Computed values

Within r2SCAN+rVV10, Pm-3m PrMg(110) on Amm2 KNbO3(010) (remark: this method failed a lab check: work of separation) is found to have a work per unit area to separate the interface into two free surfaces of 2.33 J m-2.
B6P(01-12) covered by Ta3N5(001) was studied in r2SCAN+rVV10, where its work per unit area to separate the interface into two free surfaces equals 3.36 J m-2, its shortest film–substrate distance equals 1.50 angstrom and its interface dipole equals -2.07 eV.
Within r2SCAN+rVV10, BaSnO3(100) covered by WSe2(0001) is found to have a work per unit area to separate the interface into two free surfaces of 0.531 J m-2, a shortest film–substrate distance of 2.98 angstrom and an interface dipole of -0.574 eV.
Within r2SCAN+rVV10, CaS(100) covered by CaP(10-10) is found to have a work per unit area to separate the interface into two free surfaces of 0.746 J m-2, a shortest film–substrate distance of 2.79 angstrom and an interface dipole of 0.107 eV.